Computed values

monoclinic FeAsO4 (P21/c), (001) surface, 11.0 Å film; PBEsol (remark: not the ground state); ionisation energy: 6.05 eV